Computed values

As substituting for Ge (site 1 of 13) in Ge13Si3 in P3m1, No. 156 (with 2.56% arsenic) was studied in GGA-PBEsol, where its a-axis lattice constant equals 3.987 Å, its cell parameter along the c axis equals 26.07 Å, its average nearest-neighbor distance at the 4-coordinate dopant site equals 2.472 Å and its atomic volume change ΔΩ/Ω0 equals 0.358 %.
Pt3PdSi4 in Pm, No. 6 was studied in GGA-PBEsol, where its a-axis lattice constant equals 5.557 Å, its lattice constant b equals 3.588 Å and its cell parameter along the c axis equals 5.940 Å.